First-principles data

## a 6-atom Zn cluster on α-cristobalite SiO2(101) with 2.4 OSiMe3 and 2.4 OH per nm², lowest form found, unreacted with the surface
r2SCAN+rVV10 results
remark: this method missed its lab check; an atom lies within the surface; may include a change of the surface itself; includes the cost of raising sunken adatoms to the surface
island binding energy per atom with respect to well-separated adatoms (> 0 if bound): 0.26 eV
detachment energy of one atom to an isolated adatom: 0.33 eV

## a 3-atom Sb cluster on monolayer MoTe2, lowest form found, unreacted with the surface
rev-vdW-DF2 results
remark: the same calculation in r2SCAN+rVV10 missed its lab check; a cluster changed between flat and heaped in this method
island binding energy per atom with respect to well-separated adatoms (> 0 if bound): 1.57 eV
detachment energy of one atom to an isolated adatom: 2.15 eV
binding energy per atom relative to free atoms (positive = bound): 2.14 eV

## cluster of 2 Zn atoms on a MoSe2 monolayer, most stable cluster geometry obtained, surface reaction not included
HSE06+D3(BJ)//r2SCAN+rVV10 results
remark: the same calculation in r2SCAN+rVV10 missed its lab check
island binding energy per atom with respect to well-separated adatoms (> 0 if bound): -0.06 eV
detachment energy of one atom to an isolated adatom: -0.11 eV
binding energy per atom relative to free atoms (positive = bound): 0.39 eV

## Mg 2-atom cluster supported on TiN(111) with a complete F layer occupying the next layer of N sites, most stable cluster geometry obtained, surface reaction not included
r2SCAN+rVV10 results
remark: this method missed its lab check; an idealized termination
island binding energy per atom with respect to well-separated adatoms (> 0 if bound): 0.32 eV
detachment energy of one atom to an isolated adatom: 0.64 eV
formation energy per metal atom (reference: bulk metal): 1.37 eV
binding energy per atom relative to free atoms (positive = bound): 0.45 eV

## silver cluster (n = 4) on a bare RuAl(110) substrate, most stable cluster geometry obtained, surface reaction not included
RPBE results
remark: the same calculation in r2SCAN+rVV10 missed its lab check
island binding energy per atom with respect to well-separated adatoms (> 0 if bound): 0.11 eV
detachment energy of one atom to an isolated adatom: 0.20 eV
formation energy per metal atom (reference: bulk metal): -0.09 eV
binding energy per atom relative to free atoms (positive = bound): 2.11 eV
dissociation energy into adsorbed 2-atom and 2-atom clusters: 0.10 eV

## cluster of 6 Re atoms on a WS2 monolayer, most stable cluster geometry obtained, surface reaction not included
r2SCAN+rVV10 results
remark: this method missed its lab check; the intact adatom is only metastable
island binding energy per atom with respect to well-separated adatoms (> 0 if bound): 3.51 eV
detachment energy of one atom to an isolated adatom: 5.06 eV

## Zn_2 on clean C54 TiSi2(001), lowest energy found, reactions with the surface allowed
PBEsol results
remark: the same calculation in r2SCAN+rVV10 missed its lab check; may include a change of the surface itself; it reacts with the surface, and a lower structure may well be missing; the thin slab distorts; the surface is metastable, as it has a lower form
island binding energy per atom with respect to well-separated adatoms (> 0 if bound): -0.21 eV

## tungsten cluster (n = 4) on a bare NiAl(110) substrate, most stable cluster geometry obtained, surface reaction not included
RPBE results
remark: the same calculation in r2SCAN+rVV10 missed its lab check
island binding energy per atom with respect to well-separated adatoms (> 0 if bound): 1.81 eV
detachment energy of one atom to an isolated adatom: 2.62 eV
formation energy per metal atom (reference: bulk metal): 2.12 eV
binding energy per atom relative to free atoms (positive = bound): 5.54 eV
dissociation energy into adsorbed 2-atom and 2-atom clusters: 3.65 eV

## a 3-atom Rh cluster on W(110), with half a layer of O in threefold hollows (2×1), lowest form found, including any reaction with the surface
RPBE results
remark: the same calculation in r2SCAN+rVV10 missed its lab check; it reacts with the surface, and a lower structure may well be missing
island binding energy per atom with respect to well-separated adatoms (> 0 if bound): 0.14 eV

## Nb_6/α-Al2O3(0001) (clean surface), most stable cluster geometry obtained, surface reaction not included
rev-vdW-DF2 results
remark: the same calculation in r2SCAN+rVV10 missed its lab check
island binding energy per atom with respect to well-separated adatoms (> 0 if bound): 2.04 eV
detachment energy of one atom to an isolated adatom: 2.38 eV
formation energy per metal atom (reference: bulk metal): 1.86 eV
dissociation energy into adsorbed 4-atom and 2-atom clusters: 3.35 eV
dissociation energy into adsorbed 3-atom and 3-atom clusters: 2.80 eV

## Pd_6 on unpassivated Si(100) p(2×2) (buckled-dimer reconstruction), most stable cluster geometry obtained, surface reaction not included
rev-vdW-DF2 results
remark: the same calculation in r2SCAN+rVV10 missed its lab check; an atom lies within the surface; includes the cost of raising sunken adatoms to the surface; the intact adatom is only metastable; a larger cell may hold a lower, longer shape; rests on an intact structure that is metastable against reacting with the surface; the flat form isn't level
island binding energy per atom with respect to well-separated adatoms (> 0 if bound): 0.25 eV
detachment energy of one atom to an isolated adatom: 0.28 eV

## a 6-atom Ni cluster on bare RuO2(110), lowest form found, unreacted with the surface
RPBE results
remark: the same calculation in r2SCAN+rVV10 missed its lab check; rests on an intact structure that is metastable against reacting with the surface; the slab's magnetism may be an artefact
island binding energy per atom with respect to well-separated adatoms (> 0 if bound): 0.59 eV
detachment energy of one atom to an isolated adatom: 0.09 eV
formation energy per metal atom (reference: bulk metal): 0.91 eV
binding energy per atom relative to free atoms (positive = bound): 3.22 eV
dissociation energy into adsorbed 4-atom and 2-atom clusters: 0.94 eV
dissociation energy into adsorbed 3-atom and 3-atom clusters: 1.16 eV

## 4-atom cobalt nucleus on the clean distorted cubic TaN(100) surface, most stable cluster geometry obtained, surface reaction not included
r2SCAN+rVV10 results
remark: this method missed its lab check; the intact adatom is only metastable; the slab's magnetism may be an artefact; a soft, vacancy-free slab, unlike the real crystal; the flat form isn't level
island binding energy per atom with respect to well-separated adatoms (> 0 if bound): 0.66 eV
detachment energy of one atom to an isolated adatom: 0.78 eV

## a 4-atom Re cluster on bare wurtzite ZnO(10-10), lowest form found, unreacted with the surface
HSE06+D3(BJ)//r2SCAN+rVV10 results
remark: the same calculation in r2SCAN+rVV10 missed its lab check; rests on an intact structure that is metastable against reacting with the surface; the program warned about an electronic state
island binding energy per atom with respect to well-separated adatoms (> 0 if bound): 2.26 eV
binding energy per atom relative to free atoms (positive = bound): 4.23 eV
dissociation energy into adsorbed 2-atom and 2-atom clusters: 3.01 eV

## a 3-atom Ti cluster on bare AlN(10-10), lowest form found, unreacted with the surface
r2SCAN+rVV10 results
remark: this method missed its lab check; the intact adatom is only metastable; its magnetic state differs between methods; the flat form isn't level
island binding energy per atom with respect to well-separated adatoms (> 0 if bound): 0.29 eV

## a 6-atom Au cluster on bare β-Si3N4(0001), lowest form found, unreacted with the surface
PBEsol results
remark: the same calculation in r2SCAN+rVV10 missed its lab check; the surface is metastable, as it has a lower form
island binding energy per atom with respect to well-separated adatoms (> 0 if bound): 0.51 eV
detachment energy of one atom to an isolated adatom: 0.53 eV